Computed values

compound & space group & theory & 900 K conductivity-to-relaxation-time ratio (undoped) [×10¹⁸ per Ω m s] \\
\hline
ordered ZnTe0.125Se0.875 & F-43m & r2SCAN+SOC & 0.00063 \\